{"formula": "gas-phase reaction SiH3Ph → SiH2 + C6H6", "xc": "transition-state theory on CCSD(T)//PBE0-D3(BJ)", "remark": "not checked against measurements", "decadic logarithm of k∞ in s⁻¹ at a temperature of 200 °C": -17.9, "decadic logarithm of k∞ in s⁻¹ at a temperature of 300 °C": -12.4, "decadic logarithm of k∞ in s⁻¹ at a temperature of 400 °C": -8.5}
{"formula": "gas-phase reaction HfEt(OMe)3 → HfH(OMe)3 + C2H4", "xc": "transition-state theory on r2SCAN-D4//PBE0-D3(BJ)", "remark": "not checked against measurements", "decadic logarithm of k∞ in s⁻¹ at a temperature of 300 °C": -0.4, "decadic logarithm of k∞ in s⁻¹ at a temperature of 400 °C": 1.6}